DFT results

crystal, symmetry, system, theory, remark, result
scandium indium aluminum nitride ScIn2Al2N5, "Cm, no. 8", "neutral vacant aluminum site (Va_Al) (site 2 of 2), simulation box of 30 atoms", PBEsol, -, net μ_spin per cell 0.923 μB; largest local spin magnetic moment μ_spin 0.277 μB
copper bismuthate (Bi2CuO4), "P4/ncc, no. 130", "zinc substitutional on bismuth (Zn_Bi), 1 out of 8", BEEF-vdW, "not the ground state; doubtful: the moment doesn't fit the electron count, so bands are partly filled on this k-mesh", net μ_spin per cell 2.382 μB; largest local spin magnetic moment μ_spin 0.525 μB
GaAl5N4P2, P3m1, "neutral N vacancy (site 1 of 4), 36-atom cell", PBEsol, doubtful, net μ_spin per cell 0.176 μB; largest local spin magnetic moment μ_spin 0.007 μB
YCrPt6 intermetallic, "P4/mmm, no. 123", "neutral vacant platinum site (Va_Pt) (next to 4 Cr and 8 Pt), simulation box of 32 atoms", r2SCAN, doubtful, net μ_spin per cell 11.21 μB